Calculated properties

DFT-HSE06 predicts that orthorhombic Rb2SiO3 [Cmce, no. 64] has a calculated energy gap of 5.47 eV. DFT-r2SCAN gives rock-salt LaN a calculated energy gap of 0.20 eV. r²SCAN+rVV10 predicts that rhombohedral SnGe6Si [R3m, no. 160] has a calculated energy gap of 0.00 eV. DFT-HSE06 gives tetragonal BiO2 [P4/m, no. 83] a calculated energy gap of 1.78 eV. When BiO2 (monoclinic, C2/c) is measured, the optical gap is 2.0 eV (powder, UV-Vis diffuse reflectance). DFT-HSE06 gives trigonal Li3AlB6C6 [P-31m, no. 162] a calculated energy gap of 1.58 eV. DFT-HSE06 gives Ac2O3 [P-3m1] a calculated energy gap of 4.95 eV. r²SCANh predicts that trigonal LiGdMg2Mo6O16 [P3m1, no. 156] has a calculated energy gap of 1.73 eV. DFT-HSE06 gives tetragonal CaZn(CO3)2 [P-4n2, no. 118] a calculated energy gap of 5.79 eV.